[PBEsol] HgZnSSe (space group P3m1), (11-20) surface plane, 8.0 Å slab: conduction band minimum below the vacuum level = 4.36 eV
[PET-MAD-S 1.6 (machine-learned potential)] In2GaAsP2 (space group Cc), (010) surface plane, 12.3 Å slab: surface energy γ = 0.67 J/m2
[HSE06] SnGe2Se3 (space group P3m1), (11-20) surface, 8.0 Å film: conduction band minimum below the vacuum level = 3.90 eV
[r2SCAN] CdSnF6 (space group R-3), point defect Bi_Sn, 1-in-4 doping, with +3% equibiaxial strain parallel to (0001): total spin moment m_s of the cell = 1 Bohr magnetons, maximum local spin moment = 0.136 Bohr magnetons